compound & symmetry & system & method & remark & result \\
\hline
V_O with NH added, near the amorphous Al2O3/amorphous InGa3Zn2O8 interface & - & distance from interface 1 into the amorphous Al2O3: 0.7 Å & HSE06 & one site in one model; shallow levels aren't counted; includes a wider rearrangement of the stack & thermodynamically stable charge state with EF at the valence band maximum of amorphous InGa3Zn2O8 2 e; q at EF = E_CBM of amorphous InGa3Zn2O8 0.00 e \\
GaAs & F-43m, cubic & Fe_Ga at the Ga core of the 90° Shockley partial dislocation, Burgers vector 1/6⟨112⟩, line along ⟨110⟩, glide plane (111), core structure: glide set, with the double-period reconstruction, one defect per 16.0 Å of line & r²SCAN & this method missed its lab check in Si & binding energy to the dislocation in charge state 0 (positive = attractive) 0.17 eV \\
uncovered (110) face of molybdenum & - & N atom (in C6H18N3Ti; bonded to 2 C and Ti) of the adsorbed product of the step Ti(NMe2)4 → Ti(NMe2)3* + NMe2*, surface coverage 0.89 nm⁻² & r2SCAN on r2SCAN+rVV10 geometries & the product may have lower forms; the hole is probably overscreened in this small cell & q_Bader(N) with the core hole (hole charge included) -1.18 e; screening electrons gained by the adsorbate with the core hole (Bader count, which overstates charge transfer) 0.75 \\
gas-phase dissociation AlH2(hmds) → AlH(hmds) + H & - & hmds: bis(trimethylsilyl)amido & PBE0-D3(BJ)//ωB97X-D3(BJ) & not checked against measurements & BDE at 0 K 3.39 eV \\